Simulation summary

r2SCAN+rVV10 predicts that GeCl₄ on unpassivated, bare Rh(111) (coverage 1.01 per nm², reacted: split into Ge (on Rh) and 4 × Cl (on Rh), 4 Ge-Cl bonds opened) has a shortest bond from adsorbate Cl to surface Rh of 2.40 Å and a shortest bond from adsorbate Ge to surface Rh of 2.35 Å.